First-principles data

We ran r²SCAN+D3(BJ) on WS3 in P-1 and found that its formation energy from the elements is -0.50 eV per atom.

When Na2CdBr4 in Cmmm, No. 65 is calculated with rSCAN, the formation energy from the elements is -1.58 eV per atom.

When ThFe2Si2 in I4/mmm (-3.6% uniaxial strain along [100]) is calculated with PBEsol, the lowest Γ-point phonon frequency excluding acoustic modes (imaginary reported as negative) is 136.8 1/cm.

We ran HSE06 on GdCoGe3 in I4mm, No. 107 and found that its total magnetic moment per atom is 1.39 Bohr magnetons per atom.

When CsZnP in P-6m2, No. 187 is calculated with HSE06, the calculated smallest valence-to-conduction band gap at the same k-point is 1.510 eV and the directionally averaged hole effective mass (harmonic mean) is 0.266 m0.

We ran MS2 on MnAu2Sn in Fm-3m, No. 225 and found that its D(E) averaged from about 0.2 eV below to about 0.2 eV above EF is 0.263 states/eV per atom, its mean Fermi speed is 9.382 10⁵ m/s, its spin polarization near EF is -37.69 % and its highest spin moment of any atom is 4.030 Bohr magnetons.

We ran HSE06 on Bi2SbS2 in C2/m, No. 12 (+1.5% biaxial strain in the (001) plane) and found that its a-axis lattice constant is 11.81 Å, its length of lattice vector b is 4.240 Å, its c is 12.81 Å, its crystallographic density Dx is 6.865 g/cm3, its average distance from each atom to its closest neighbor is 2.620 Å and its shortest bond length from Sb to its first coordination sphere is 2.815 Å.

We ran MEAM (force field) on Cr3Si-type V3Pt (+2% biaxial strain in the (001) plane, other dimensions held) and found that its strain energy per atom is 16.04 meV per atom and its mean in-plane stress (negative in compression) is 8.677 GPa.

We ran rVV10 on C6H12N3OP in R3m, No. 160 and found that its formation energy from the elements is -0.20 eV per atom.

When ordered MoSn0.5Si0.5 in R3m, No. 160 is calculated with r2SCAN, the D(E) averaged from about 0.2 eV below to about 0.2 eV above EF is 0.737 states/eV per atom and the mean Fermi speed is 3.560 10⁵ m/s.

When barium fluoride (BaF2) in P6_3/mmc, No. 194 (at 8 GPa) is calculated with HSE06, the calculated smallest valence-to-conduction band gap at the same k-point is 8.056 eV, the directionally averaged hole effective mass (harmonic mean) is 2.037 m0 and the median energy of optical excitations is 15.55 eV. Measurements on BaF2 (fluorite, Fm-3m) at ambient pressure find a smallest direct gap of 11.0 eV (single crystal, Γ15-Γ1 interband transition, above exciton peak, reflection spectra).

When Ir3Al in I4/mcm, No. 140 is calculated with SevenNet-l3i5 (machine-learned potential), the atomic volume is 14.2 Å³ per atom.